Calculated properties

Task: estimate the r²SCAN+rVV10 result for LuBiTe3 (space group R3m).
Answer: calculated minimum vertical gap of the isolated monolayer minus its band gap 0.00 eV, single-layer E_vac − E_VBM (E_vac − EF for a metal) 5.72 eV, ΔE_vac across an isolated layer 1.23 eV, calculated band gap increase from bulk to freestanding monolayer 0.24 eV and total magnetic moment per area of an isolated single layer 0 μB per nm²

Q: What does r²SCAN+rVV10 give for NiSbS3 (space group C2/m)?
A: The calculated minimum vertical gap of the isolated monolayer minus its band gap is 0.08 eV, the single-layer E_vac − E_VBM (E_vac − EF for a metal) is 5.66 eV, the ΔE_vac across an isolated layer is 0.00 eV, the calculated band gap increase from bulk to freestanding monolayer is 0.41 eV and the total magnetic moment per area of an isolated single layer is 0 μB per nm².

Task: estimate the r²SCAN+D3 result for Te2SeO7 (space group Pmn2_1) (orbitals: O Se Te).
Answer: calculated minimum vertical gap of the isolated monolayer minus its band gap 0.23 eV, single-layer E_vac − E_VBM (E_vac − EF for a metal) 8.50 eV, ΔE_vac across an isolated layer 0.00 eV, calculated band gap increase from bulk to freestanding monolayer 0.07 eV and total magnetic moment per area of an isolated single layer 0 μB per nm²

Q: What does r²SCAN+D3 give for SbAsSe3 (space group Pnma)?
A: The calculated minimum vertical gap of the isolated monolayer minus its band gap is 0.24 eV, the single-layer E_vac − E_VBM (E_vac − EF for a metal) is 5.30 eV, the ΔE_vac across an isolated layer is 0.00 eV, the calculated band gap increase from bulk to freestanding monolayer is 0.37 eV and the total magnetic moment per area of an isolated single layer is 0 μB per nm².